compound & space group & system & theory & remark & result \\
\hline
scheelite-type UGeO4 & - & (001) facet, 5.5 Å thick film & GGA-PBEsol & - & highest spin moment of any atom 1.968 μ_B \\
TiPd6Bi & #123 & neutral Bi vacancy (V_{Bi}), 32-atom supercell, elemental reference states & GGA-PBEsol & - & energy of formation 1.62 eV \\
Pb3Hf2SnO9 & #156 & Au-for-Pb substitution (Au_{Pb}) (site 3 of 3), substituted fraction x = 1/9 & WC & - & calculated largest gap near EF 2.071 eV; calculated electronic gap between occupied and empty levels 0.537 eV \\
Mn2ZnC & #194 & neutral Mn on the Zn site (Mn_{Zn}), 32-atom supercell, elemental reference states & rev-vdW-DF2 & doubtful: it includes the strain energy of another functional's geometry & energy of formation 1.17 eV \\